Calculated properties

DFT-r2SCAN gives rhombohedral AuVS2 (space group No. 166) a DOS near EF (about ±0.2 eV) of 0.486 states/eV per atom, a Fermi velocity averaged over the Fermi surface of 3.425 10⁵ m/s, a modulus of rigidity (Hill average) of 49.23 GPa, an E_VRH of 127.8 GPa, an elastic stiffness constant C11 of 150.4 GPa and an elastic stiffness constant C12 of 33.12 GPa.
DFT-HSE06 gives TiMo3N4 (space group P-3m1) (remark: doubtful: the average over energy may be far from the value at the Fermi level itself, and can even change the other way) a DOS near EF (about ±0.2 eV) of 0.314 states/eV per atom.
DFT (LDA) predicts that cubic NbRhCo4 (space group No. 216) has a DOS near EF (about ±0.2 eV) of 1.815 states/eV per atom, a spin polarisation in the vicinity of the Fermi level of -53.07 % and a largest on-site spin moment of 1.061 Bohr magnetons.
DFT (LDA) gives orthorhombic Si7C (space group No. 38) a DOS near EF (about ±0.2 eV) of 0.110 states/eV per atom.